Simulation summary

At the DFT (r2SCAN) level, La2CSe (space group P63/mmc) (remark: doubtful: the gap is so narrow that the bands may be inverted) shows a hole effective mass (harmonic mean over directions) of 0.549 m₀.

At the rVV10 level, InSbSe3 (space group #36) (remark: doubtful: the gap is so narrow that the bands may be inverted) shows a hole effective mass (harmonic mean over directions) of 0.490 m₀.

At the r2SCAN+D3(BJ) level, W2MoS5Se (space group #8) shows a hole effective mass (harmonic mean over directions) of 0.706 m₀.

At the PBEsol+SOC level, NaLi3TiS4 (space group P-43m) shows a hole effective mass (harmonic mean over directions) of 1.798 m₀.

According to DFT (r2SCAN), Cd3MgS3Te (space group R3m) has a hole effective mass (harmonic mean over directions) of 0.409 m₀.

At the DFT-PBEsol level, Rb4PdPtH4 (space group #65) shows a hole effective mass (harmonic mean over directions) of 0.552 m₀, an isotropic shear modulus μ (Hill approximation) of 8.58 GPa, an aggregate Young's modulus Y (VRH) of 22.01 GPa, a ν_H of 0.283 and an isotropic aggregate V_P of 2.440 km s⁻¹.

According to DFT-PBEsol, RbLiO (space group #216) (remark: doubtful) has a hole effective mass (harmonic mean over directions) of 2.814 m₀.

According to TASK, InMgF3 (space group #221) has a hole effective mass (harmonic mean over directions) of 1.581 m₀.